Within HSE06+D3, orthorhombic sulfur dioxide (space group P2₁2₁2₁) (shear strain of +4.5% between the [001] and [010] directions) is found to have a mean distance to the nearest neighbour of 1.423 Å, a shortest distance from S to its first shell of neighbours of 1.422 Å and a longest distance from S to its first shell of neighbours of 1.425 Å.
Within PBEsol, hexagonal Au1 Bi1 Ca1 (space group P6₃mc) (with the lattice vectors of CaAuSb) is found to have a mean distance to the nearest neighbour of 2.868 Å and a mean distance from the Bi site to its 10 nearest neighbours of 3.118 Å.
Within r2SCAN, tetragonal zirconia (space group P4₂/nmc) (shear strain of +3% between the [100] and [001] directions) is found to have a mean distance to the nearest neighbour of 2.070 Å, a shortest distance from Zr to its first shell of neighbours of 2.068 Å and a longest distance from Zr to its first shell of neighbours of 2.078 Å.
ZrPtSn (space group F-43m) (+3% uniaxial strain along [001], other dimensions held) was studied in r2SCAN, where its mean distance to the nearest neighbour equals 2.791 Å, its shortest distance from Zr to its first shell of neighbours equals 2.791 Å and its longest distance from Zr to its first shell of neighbours equals 2.791 Å.
Within r2SCAN, tetragonal ordered Hf₀.₅Zr₀.₅O₂ (space group P4̄m2) (shear strain of +3% between the [001] and [110] directions) is found to have a mean distance to the nearest neighbour of 2.060 Å, a shortest distance from Zr to its first shell of neighbours of 2.067 Å and a longest distance from Zr to its first shell of neighbours of 2.071 Å.
BN (space group Fmm2) (+3.6% shear strain between [001] and [010]) was studied in r2SCAN+rVV10, where its mean distance to the nearest neighbour equals 1.443 Å, its shortest distance from B to its first shell of neighbours equals 1.443 Å and its longest distance from B to its first shell of neighbours equals 1.444 Å.
trigonal Al1 As1 Ga3 N3 (space group P3m1) (shear strain of +1.2% between the [11̄00] and [112̄0] directions) was studied in r2SCAN, where its mean distance to the nearest neighbour equals 2.009 Å, its shortest distance from N to its first shell of neighbours equals 1.947 Å and its longest distance from N to its first shell of neighbours equals 2.015 Å.
Eu3Mg2Cu2P4 (space group P-3m1) (on the lattice of Ba3Mg2Cu2P4) was studied in PBEsol, where its mean distance to the nearest neighbour equals 2.703 Å and its mean distance from the Eu site to its first shell of neighbours equals 3.251 Å.